Computed values

Th at the Σ3 (111)[1-10] symmetric tilt grain boundary in fcc Ir, substituting for Ir 2.2 Å from the boundary plane, one solute atom per 0.77 nm²
functional: DFT (r2SCAN)
remark: this method missed its lab check
solute segregation energy, referenced to a substitutional site in bulk Ir (negative values favour segregation): -0.21 eV